Simulation summary

- trigonal CdHgCa2S4 (space group No. 156), P_S defect (next to 1 Ca and 3 Cd), 6.25% P: DFT (PBE) net spin magnetization integrated over the cell 1 Bohr magnetons, largest single-site spin moment (m_max) 0.430 Bohr magnetons
- hexagonal Al2CO (aluminium monoxycarbide) (space group No. 187), (11-20) surface, 8.6 Å film: HSEsol E_vac − E_CBM 2.5 eV
- wurtzite indium mononitride, (10-10) surface, 6.1 Å film: DFT (PBEsol) E_vac − E_CBM 4.6 eV; vs measured: InN (P63mc): electron affinity = 5.8 eV (approximate value)
- ZrTi4N5 (space group Immm): DFT (PBEsol) formation energy per atom -1.9 eV per atom